Crystal & Symmetry & System & Method & Result \\
\hline
hexagonal GaSb & #187 & - & DFT-LDA & DOS near E_F (about ±0.2 eV) 0.465 states/eV per atom; mean magnitude of the group velocity on the Fermi surface 11.88 10⁵ m/s \\
B2 HgCa & - & - & DFT (PBE) & DOS near E_F (about ±0.2 eV) 0.596 states/eV per atom; mean magnitude of the group velocity on the Fermi surface 7.556 10⁵ m/s; Voigt–Reuss–Hill shear modulus 20.05 GPa; Young's modulus (Voigt–Reuss–Hill average) 50.77 GPa; C11 54.45 GPa; C12 27.09 GPa \\
CoPtNi2Si4 & Pm & - & optB88-vdW & DOS near E_F (about ±0.2 eV) 0.284 states/eV per atom \\
MoSnSe₄ & - & isolated sheet, in-plane uniaxial ε = +2.4%, ⊥ shortest lattice translation, other dimensions kept constant & RPBE & DOS near E_F (about ±0.2 eV) 0.343 states/eV per atom \\
orthorhombic ordered NbW₀.₅Mo₁.₅ & #35 & - & DFT (PBE) & DOS near E_F (about ±0.2 eV) 0.543 states/eV per atom \\
AuIn & Pm-3m & - & SCAN & DOS near E_F (about ±0.2 eV) 0.386 states/eV per atom; mean magnitude of the group velocity on the Fermi surface 11.32 10⁵ m/s \\
trigonal WNbS₂Se₂ & #156 & - & r2SCAN meta-GGA & DOS near E_F (about ±0.2 eV) 0.441 states/eV per atom \\
rock-salt HfC & Fm-3m & -3% biaxial strain in the (001) plane, other dimensions held & DFT (PBEsol) & DOS near E_F (about ±0.2 eV) 0.143 states/eV per atom; strain energy E_s 49.35 meV/atom; mean in-plane stress σ_∥ (positive = tensile) -23.35 GPa \\
gamma-La & - & - & SCAN & DOS near E_F (about ±0.2 eV) 2.709 states/eV per atom; mean magnitude of the group velocity on the Fermi surface 2.974 10⁵ m/s \\
Ta2VSi6 & C222 & +3% biaxial strain in the (001) plane, other dimensions held & DFT (PBE) & DOS near E_F (about ±0.2 eV) 0.399 states/eV per atom; strain energy E_s 30.90 meV/atom; mean in-plane stress σ_∥ (positive = tensile) 10.89 GPa \\
orthorhombic Ta₃Hf & #65 & uniaxially strained by +1.5% along [001] & DFT (PBE) & DOS near E_F (about ±0.2 eV) 1.482 states/eV per atom \\
orthorhombic NiPtRhRu & #47 & - & revPBE & DOS near E_F (about ±0.2 eV) 1.729 states/eV per atom; mean magnitude of the group velocity on the Fermi surface 2.834 10⁵ m/s; largest on-site spin moment 0.000 Bohr magnetons \\
orthorhombic AgCo₉ & #38 & in the unit cell of Co₉Cu & DFT (PBE) & DOS near E_F (about ±0.2 eV) 0.772 states/eV per atom; DOS spin polarization near E_F -59.80 %; largest on-site spin moment 1.707 Bohr magnetons \\
HfTi3N2 & Amm2 & -0.5% biaxial strain in the (010) plane & DFT (PBE) & DOS near E_F (about ±0.2 eV) 0.464 states/eV per atom \\
L12 Co₃W & - & - & r2SCAN+rVV10 & DOS near E_F (about ±0.2 eV) 0.334 states/eV per atom; mean magnitude of the group velocity on the Fermi surface 3.355 10⁵ m/s; DOS spin polarization near E_F -32.68 %; Voigt–Reuss–Hill shear modulus 167.2 GPa; Young's modulus (Voigt–Reuss–Hill average) 423.6 GPa; C11 452.6 GPa \\
Ta3WN4 & Imm2 & +1% biaxial strain in the (010) plane & r2SCAN meta-GGA & DOS near E_F (about ±0.2 eV) 0.272 states/eV per atom; strain energy E_s 5.031 meV/atom; mean in-plane stress σ_∥ (positive = tensile) 7.538 GPa \\